Formula; Space group; Method; Net moment [μB per atom]
tetragonal barium tetrafluorostannate; P4/nmm; DFT-r2SCAN; 0.00
orthorhombic Na2RhH7; Cmcm; DFT-r2SCAN; 0.00